Crystal & System & Method & Remark & Result \\
\hline
amorphous In-Ga oxide (In:Ga = 2:1) & metal with a share of the trapped electrons at an O vacancy holding one H (charge -1; with two electrons trapped on metals) & HSE06 ΔSCF on r2SCAN geometries & not checked against measurements; a learned potential made the glass; most sites may ionize in a larger cell; some sites aren't minima in HSE06; some sites include a lasting rearrangement of the glass; most sites are probably less stable than at charge +1 & 1σ spread of the Ga 2p core-level binding-energy shift over 16 sites where that atom is Ga 0.17 eV; 1σ spread of the In 3d core-level binding-energy shift over 26 sites where that atom is In 0.22 eV \\
amorphous Ga-Zn oxide (Ga:Zn = 5:1) & nearest metal to an H on metal at an O vacancy holding two H (charge +2) & HSE06 ΔSCF on r2SCAN geometries & not checked against measurements; a learned potential made the glass & 1σ spread of the Ga 2p core-level binding-energy shift over 8 sites where that atom is Ga 0.25 eV \\
amorphous In-Ga-Zn oxide (In:Ga:Zn = 1:1:2) & metal atom (of those within 4 Å) whose 1s level changes most at interstitial H (charge +1) & LAK ΔSCF on r2SCAN geometries & not checked against measurements; a learned potential made the glass; some sites include a lasting rearrangement of the glass & 1σ spread of the Ga 2p core-level binding-energy shift over 11 sites where that atom is Ga 0.23 eV; 1σ spread of the In 3d core-level binding-energy shift over 6 sites where that atom is In 0.25 eV; 1σ spread of the Zn 2p core-level binding-energy shift over 17 sites where that atom is Zn 0.30 eV \\
non-crystalline In–Ga–Zn oxide with [In]:[Ga]:[Zn] = 5:1:3 & nearest metal to an H on metal at an O vacancy holding one H (charge +1) & LAK ΔSCF on r2SCAN geometries & not checked against measurements; a learned potential made the glass & 1σ spread of the Ga 2p core-level binding-energy shift over 5 sites where that atom is Ga 0.24 eV \\